Simulation summary

HSE gives electrons in SmIrSi₃ (samarium iridium silicide) [I4mm] a Seebeck coefficient (1e+18 cm⁻³ doping, 600 K) of 6 μV/K, a Seebeck coefficient (1e+19 cm⁻³ doping, 600 K) of 6 μV/K, a Seebeck coefficient (1e+20 cm⁻³ doping, 600 K) of 6 μV/K and a Seebeck coefficient (1e+21 cm⁻³ doping, 600 K) of 5 μV/K.
r2SCAN + spin-orbit coupling gives electrons in Sr₃B₂S₆ [C2/c] a Seebeck coefficient (1e+18 cm⁻³ doping, 600 K) of -712 μV/K, a Seebeck coefficient (1e+19 cm⁻³ doping, 600 K) of -514 μV/K, a Seebeck coefficient (1e+20 cm⁻³ doping, 600 K) of -316 μV/K and a Seebeck coefficient (1e+21 cm⁻³ doping, 600 K) of -123 μV/K.
r2SCAN + spin-orbit coupling predicts that electrons in cesium tetrabromoaluminate (CsAlBr₄) [Pnma] has a Seebeck coefficient (1e+18 cm⁻³ doping, 600 K) of -466 μV/K, a Seebeck coefficient (1e+19 cm⁻³ doping, 600 K) of -272 μV/K and a Seebeck coefficient (1e+20 cm⁻³ doping, 600 K) of -108 μV/K.
HSE06 + spin-orbit coupling predicts that electrons in lithium tantalate (LiTaO₃) [Pnma] has a Seebeck coefficient (1e+18 cm⁻³ doping, 600 K) of -592 μV/K, a Seebeck coefficient (1e+19 cm⁻³ doping, 600 K) of -394 μV/K, a Seebeck coefficient (1e+20 cm⁻³ doping, 600 K) of -205 μV/K and a Seebeck coefficient (1e+21 cm⁻³ doping, 600 K) of -66 μV/K.
r2SCAN + spin-orbit coupling predicts that electrons in Na₂SrMg(PO₄)₂ [C2/c] has a Seebeck coefficient (1e+18 cm⁻³ doping, 600 K) of -487 μV/K, a Seebeck coefficient (1e+19 cm⁻³ doping, 600 K) of -292 μV/K and a Seebeck coefficient (1e+20 cm⁻³ doping, 600 K) of -121 μV/K.
HSE06 + spin-orbit coupling predicts that electrons in Sc₄O₄Se₃ [Amm2] has a Seebeck coefficient (1e+18 cm⁻³ doping, 600 K) of -590 μV/K, a Seebeck coefficient (1e+19 cm⁻³ doping, 600 K) of -392 μV/K, a Seebeck coefficient (1e+20 cm⁻³ doping, 600 K) of -195 μV/K and a Seebeck coefficient (1e+21 cm⁻³ doping, 600 K) of -41 μV/K.
r2SCAN + spin-orbit coupling gives holes in Rb₂U₃O₈(TeO₃)₂ [P1̄] a Seebeck coefficient (1e+18 cm⁻³ doping, 600 K) of 710 μV/K, a Seebeck coefficient (1e+19 cm⁻³ doping, 600 K) of 512 μV/K, a Seebeck coefficient (1e+20 cm⁻³ doping, 600 K) of 314 μV/K and a Seebeck coefficient (1e+21 cm⁻³ doping, 600 K) of 114 μV/K.
HSE06 + spin-orbit coupling predicts that electrons in cadmium diphosphide (CdP₂) [I4₁22] has a Seebeck coefficient (1e+18 cm⁻³ doping, 600 K) of -492 μV/K, a Seebeck coefficient (1e+19 cm⁻³ doping, 600 K) of -296 μV/K and a Seebeck coefficient (1e+20 cm⁻³ doping, 600 K) of -125 μV/K.